Calculated properties

Compound, Space group, Case, Method, Remark, Result
tetragonal ScRh₂CoC, P4/mmm, "Rh-site Pd (Pd_Rh), 1 out of 12", r2SCAN+SOC, -, electronic DOS in a window of about ±0.4 eV centered on the Fermi energy 0.397 states/eV per atom
monoclinic HfTaNb₄B₈, C2/m, -, DFT (LDA), -, electronic DOS in a window of about ±0.4 eV centered on the Fermi energy 0.254 states/eV per atom
rhombohedral La₂Co₂Si, R3̄m, "neutral Si-site vacancy (V_Si), 35-site supercell", DFT (r2SCAN), -, electronic DOS in a window of about ±0.4 eV centered on the Fermi energy 0.990 states/eV per atom
tetragonal YAu₂Ga₂, I4/mmm, "Ga-site Al (Al_Ga), 1 out of 10", DFT (r2SCAN), -, electronic DOS in a window of about ±0.4 eV centered on the Fermi energy 0.442 states/eV per atom
Fe13Si2, C2/m, -, DFT (PBEsol), -, electronic DOS in a window of about ±0.4 eV centered on the Fermi energy 0.855 states/eV per atom; spin polarization P close to the Fermi level 22.29 %; largest local spin magnetic moment μ_spin 2.306 μ_B
tetragonal Ti₂MoN₃, P4/mmm, -, hybrid DFT (HSE06), -, electronic DOS in a window of about ±0.4 eV centered on the Fermi energy 0.445 states/eV per atom
Au5In6Sb4, P1, "Pb substituting for In (site 5 of 6), 1 in 12", hybrid DFT (HSE06), -, electronic DOS in a window of about ±0.4 eV centered on the Fermi energy 0.319 states/eV per atom
tetragonal La₅CoSn, P4/mmm, "Co-site Au (Au_Co), 1 out of 4", DFT (r2SCAN), -, electronic DOS in a window of about ±0.4 eV centered on the Fermi energy 1.117 states/eV per atom
monoclinic Nb₃S, C2, -, N12, -, electronic DOS in a window of about ±0.4 eV centered on the Fermi energy 0.660 states/eV per atom
Ti₂GaC MAX phase, -, "C-site Si (Si_C), 25% Si doping", r2SCAN+D3(BJ), -, electronic DOS in a window of about ±0.4 eV centered on the Fermi energy 0.503 states/eV per atom
tetragonal LaSc₂Ga₂, I4/mmm, -, DFT (PBEsol), -, electronic DOS in a window of about ±0.4 eV centered on the Fermi energy 1.033 states/eV per atom
hexagonal Zr₄AuC₂As, P6̄m2, "Zr-site Ta (Ta_Zr) (site 2 of 2), 1 out of 16", r2SCAN+SOC, -, electronic DOS in a window of about ±0.4 eV centered on the Fermi energy 0.480 states/eV per atom
rhombohedral MgCrO₃, R3̄, -, r2SCAN+rVV10, -, electronic DOS in a window of about ±0.4 eV centered on the Fermi energy 0.453 states/eV per atom; spin polarization P close to the Fermi level 100 %; largest local spin magnetic moment μ_spin 1.884 μ_B
hexagonal La₂Ni₂GeAs, P6̄m2, "neutral Ge-on-As antisite (Ge_As), 24-site supercell", DFT (LDA), -, electronic DOS in a window of about ±0.4 eV centered on the Fermi energy 0.804 states/eV per atom
cubic ZrFeNi₄, F4̄3m, -, DFT (r2SCAN), -, electronic DOS in a window of about ±0.4 eV centered on the Fermi energy 0.888 states/eV per atom; spin polarization P close to the Fermi level -57.30 %; largest local spin magnetic moment μ_spin 3.192 μ_B
tetragonal Hf₂Ru, I4/mmm, -, WC, -, electronic DOS in a window of about ±0.4 eV centered on the Fermi energy 0.996 states/eV per atom
cubic Ni₃In, Pm3̄m, "In-site Fe (Fe_In), 1 out of 8", DFT (PBEsol), -, electronic DOS in a window of about ±0.4 eV centered on the Fermi energy 1.059 states/eV per atom; spin polarization P close to the Fermi level -28.42 %; net spin magnetization integrated over the cell 9.784 μ_B; largest local spin magnetic moment μ_spin 2.890 μ_B
cubic Pt₇In, Fm3̄m, "In-site Hg (Hg_In), 1 out of 4", hybrid DFT (HSE06), -, electronic DOS in a window of about ±0.4 eV centered on the Fermi energy 0.797 states/eV per atom
rhombohedral Ti₃CrC₄, R3̄m, -, DFT (PBEsol), -, electronic DOS in a window of about ±0.4 eV centered on the Fermi energy 0.423 states/eV per atom; spin polarization P close to the Fermi level 5.94 %; largest local spin magnetic moment μ_spin 0.161 μ_B
tetragonal CuTi₄InSe₈, I4̄m2, "neutral In-on-Ti antisite (In_Ti), 28-site supercell", hybrid DFT (HSE06), -, electronic DOS in a window of about ±0.4 eV centered on the Fermi energy 0.077 states/eV per atom; spin polarization P close to the Fermi level 96.03 %; net spin magnetization integrated over the cell 7 μ_B; largest local spin magnetic moment μ_spin 0.910 μ_B
monoclinic Ba₁₁Sr₃, C2/m, "Sr-site La (La_Sr) (12-fold site), 1 out of 6", r2SCAN+SOC, -, electronic DOS in a window of about ±0.4 eV centered on the Fermi energy 1.742 states/eV per atom
trigonal Zr₃Rh₂PdAl₃, P31m, "Rh-site Co (Co_Rh), 1 out of 6", HSE12, -, electronic DOS in a window of about ±0.4 eV centered on the Fermi energy 0.286 states/eV per atom
L21 MnCo₂Al, -, "Co-site Cu (Cu_Co), 12.5% Cu doping", mBEEF, -, electronic DOS in a window of about ±0.4 eV centered on the Fermi energy 0.467 states/eV per atom; spin polarization P close to the Fermi level 43.28 %; net spin magnetization integrated over the cell 18.06 μ_B; largest local spin magnetic moment μ_spin 3.086 μ_B
tetragonal BaAgGa₆, P4/mmm, "neutral N interstitial (Nᵢ), 32-site supercell", HSE12s, "doubtful: the average over energy may be far from the value at the Fermi level itself, and can even change the other way", electronic DOS in a window of about ±0.4 eV centered on the Fermi energy 0.227 states/eV per atom
orthorhombic WGeSi, Fmm2, -, DFT (r2SCAN), -, electronic DOS in a window of about ±0.4 eV centered on the Fermi energy 0.156 states/eV per atom
Zr6NbC7, R-3m, -, hybrid DFT (HSE06), -, electronic DOS in a window of about ±0.4 eV centered on the Fermi energy 0.158 states/eV per atom
tetragonal YFe₄As₂, P4₂/mnm, -, MS-PBEl, -, electronic DOS in a window of about ±0.4 eV centered on the Fermi energy 0.786 states/eV per atom; spin polarization P close to the Fermi level -16.79 %; largest local spin magnetic moment μ_spin 1.977 μ_B
cubic Ta₆PtSn, Pm3̄, -, hybrid DFT (HSE06), -, electronic DOS in a window of about ±0.4 eV centered on the Fermi energy 0.866 states/eV per atom
TaWS4, R3m, -, HSE12s, -, electronic DOS in a window of about ±0.4 eV centered on the Fermi energy 0.299 states/eV per atom
La3CuN3, P4/mmm, "neutral N vacancy (next to 1 Cu), 28-atom cell", DFT (r2SCAN), -, electronic DOS in a window of about ±0.4 eV centered on the Fermi energy 0.275 states/eV per atom
tetragonal TiAg₂Al₉, P4/mmm, -, DFT (r2SCAN), -, electronic DOS in a window of about ±0.4 eV centered on the Fermi energy 0.390 states/eV per atom
cubic Mo₇Ni, Im3̄m, "Ni-site Pd (Pd_Ni), 1 out of 4", TM, -, electronic DOS in a window of about ±0.4 eV centered on the Fermi energy 0.869 states/eV per atom